1. YIr4Ga6, (001) slab, around 9 Å in thickness, indices relative to the ordered structure's axes: vdW-DF2 work function φ 4.72 eV
2. SrCu2Se2 in P-3m1, (11-20) surface, 6.2 Å film: DFT (r2SCAN) EA 2.34 eV